Computed values

r2SCAN gives MgZrHg2 (P4/mmm) an average Bader volume per Mg atom of 6.5 Å^3, an average Bader volume per Zr atom of 16.9 Å^3 and an average Bader volume per Hg atom of 29.6 Å^3.
r2SCAN gives Mg2Ir3PdSi4 (P-4m2) an average Bader volume per Mg atom of 6.3 Å^3, an average Bader volume per Pd atom of 18.1 Å^3, an average Bader volume per Ir atom of 27.5 Å^3 and an average Bader volume per Si atom of 11.1 Å^3.
r²SCAN+U gives ZnNi$_{7}$Fe$_{16}$O$_{32}$ (No. 1) an average Bader volume per Zn atom of 10.6 Å^3, an average Bader volume per Ni atom of 8.4 Å^3, an average Bader volume per Fe atom of 8.3 Å^3 and an average Bader volume per O atom of 12.0 Å^3.
r2SCAN predicts that Ba2HfTaS6 (R-3m) has an average Bader volume per Ba atom of 27.2 Å^3, an average Bader volume per Hf atom of 12.0 Å^3, an average Bader volume per Ta atom of 12.0 Å^3 and an average Bader volume per S atom of 27.4 Å^3.
r2SCAN predicts that Zr$_{3}$Rh$_{2}$IrAl$_{3}$ (No. 189) has an average Bader volume per Zr atom of 14.0 Å^3, an average Bader volume per Rh atom of 27.1 Å^3, an average Bader volume per Ir atom of 32.5 Å^3 and an average Bader volume per Al atom of 8.8 Å^3.
r²SCAN+rVV10 predicts that Cs$_{2}$ZrAs$_{2}$ (No. 72) has an average Bader volume per Cs atom of 42.3 Å^3, an average Bader volume per Zr atom of 17.0 Å^3 and an average Bader volume per As atom of 47.8 Å^3.
r2SCAN predicts that ScAuZn$_{2}$ (No. 225) has an average Bader volume per Sc atom of 11.0 Å^3, an average Bader volume per Au atom of 23.6 Å^3 and an average Bader volume per Zn atom of 14.8 Å^3.
r²SCAN+rVV10 gives MnRhSe2 (Pmm2) an average Bader volume per Mn atom of 11.7 Å^3, an average Bader volume per Rh atom of 18.7 Å^3 and an average Bader volume per Se atom of 25.9 Å^3.
r2SCAN predicts that Ni$_{4}$PdCu (No. 12) has an average Bader volume per Ni atom of 10.9 Å^3, an average Bader volume per Pd atom of 14.7 Å^3 and an average Bader volume per Cu atom of 10.7 Å^3.
r2SCAN gives PdBe5 (F-43m) an average Bader volume per Pd atom of 26.0 Å^3 and an average Bader volume per Be atom of 2.6 Å^3.
r²SCAN+U predicts that RbPu4O12 (P-1) has an average Bader volume per Rb atom of 20.9 Å^3, an average Bader volume per Pu atom of 15.2 Å^3 and an average Bader volume per O atom of 16.7 Å^3.
r2SCAN gives Nb$_{8}$Ge (No. 69) an average Bader volume per Nb atom of 17.5 Å^3 and an average Bader volume per Ge atom of 19.4 Å^3.
r²SCAN+rVV10 gives C$_{10}$H$_{10}$N$_{6}$ (No. 2) an average Bader volume per C atom of 10.7 Å^3, an average Bader volume per H atom of 6.1 Å^3 and an average Bader volume per N atom of 12.6 Å^3.
r2SCAN gives GdWN$_{3}$ (No. 11) an average Bader volume per Gd atom of 16.1 Å^3, an average Bader volume per W atom of 11.6 Å^3 and an average Bader volume per N atom of 17.1 Å^3.
r2SCAN predicts that Y$_{4}$ZnSe$_{3}$ (No. 139) has an average Bader volume per Y atom of 16.6 Å^3, an average Bader volume per Zn atom of 32.8 Å^3 and an average Bader volume per Se atom of 31.7 Å^3.
r²SCAN+rVV10 gives AcBrCl$_{2}$ (No. 6) an average Bader volume per Ac atom of 23.1 Å^3, an average Bader volume per Br atom of 34.9 Å^3 and an average Bader volume per Cl atom of 28.9 Å^3.
r²SCAN+rVV10 predicts that Na$_{2}$Sn$_{5}$Br$_{12}$ (No. 12) has an average Bader volume per Na atom of 9.9 Å^3, an average Bader volume per Sn atom of 25.2 Å^3 and an average Bader volume per Br atom of 40.2 Å^3.
r2SCAN predicts that Hf$_{2}$Ir (No. 227) has an average Bader volume per Hf atom of 15.9 Å^3 and an average Bader volume per Ir atom of 27.1 Å^3.
r²SCAN+U predicts that Rb$_{2}$SrPuBr$_{8}$ (No. 2) has an average Bader volume per Rb atom of 29.7 Å^3, an average Bader volume per Sr atom of 20.7 Å^3, an average Bader volume per Pu atom of 19.4 Å^3 and an average Bader volume per Br atom of 42.4 Å^3.
r2SCAN gives Ba$_{2}$ZnO$_{2}$F$_{2}$ (No. 139) an average Bader volume per Ba atom of 23.8 Å^3, an average Bader volume per Zn atom of 9.3 Å^3, an average Bader volume per O atom of 12.6 Å^3 and an average Bader volume per F atom of 16.3 Å^3.
r²SCAN+U gives Am$_{5}$V$_{2}$O$_{12}$ (No. 12) an average Bader volume per Am atom of 17.3 Å^3, an average Bader volume per V atom of 6.9 Å^3 and an average Bader volume per O atom of 13.3 Å^3.
r2SCAN gives BaIrAl (Pnma) an average Bader volume per Ba atom of 27.5 Å^3, an average Bader volume per Ir atom of 38.5 Å^3 and an average Bader volume per Al atom of 11.7 Å^3.
r²SCAN+U predicts that Co2MnV3(PO4)6 (P1) has an average Bader volume per Co atom of 10.8 Å^3, an average Bader volume per Mn atom of 7.7 Å^3, an average Bader volume per V atom of 7.1 Å^3, an average Bader volume per P atom of 2.8 Å^3 and an average Bader volume per O atom of 14.9 Å^3.
r²SCAN+rVV10 gives PaZrI$_{6}$ (No. 162) an average Bader volume per Pa atom of 23.2 Å^3, an average Bader volume per Zr atom of 16.0 Å^3 and an average Bader volume per I atom of 47.9 Å^3.